Compound, System, Functional, Remark, Initial-state O 1s binding energy relative to the average for oxygen in the defect-free film [eV], "ΔE_B(O 1s, initial state) with respect to the same site in the defect-free cell [eV]"
amorphous InGaZnO4 of low density (5.24 g/cm³), "O atom (bonded to 2 In and 1 Ga; 3.27 Å from the defect) at interstitial H (charge -1; as H on metal; nearest metals Zn at 1.7 Å, Zn at 1.8 Å, Ga at 3.3 Å, In at 3.5 Å and In at 3.6 Å)", r2SCAN, "not checked against measurements; a learned potential made the glass; usually not the lowest form at this charge; includes a lasting rearrangement of the glass; without the cell's charged background, about 0.2 eV higher per unit of positive charge; with the core hole its sign may differ", 0.16, 0.39